Within r²SCAN, Mg2V4CN [P-3m1] is found to have an E_f of -0.48 eV per atom.
InScGaAl2N5 [Cm] was studied in r2SCAN+D3(BJ), where its E_f equals -1.15 eV per atom.
Within PBEsol, intermetallic NiPt3Al8 [Pm-3m] is found to have an E_f of -0.76 eV per atom.
Within PBEsol, CrFe4Pd [F-43m] (remark: doubtful) is found to have an E_f of 0.05 eV per atom.
When MgO2 (Pa-3) is measured, the formation enthalpy is -148.9 kcal/mol (298 K). Within PBEsol, magnesium peroxide [Cmcm] is found to have an E_f of -1.50 eV per atom.
Cd5SeTe4 [I-4m2] was studied in PBEsol, where its E_f equals -0.41 eV per atom.
Lu2CS [P6_3/mmc] was studied in PET-MAD-S 1.6 (machine-learned potential), where its E_f equals -1.60 eV per atom.
intermetallic RuNi2Al3 [P4/mmm] was studied in MS-PBEl, where its E_f equals -0.73 eV per atom.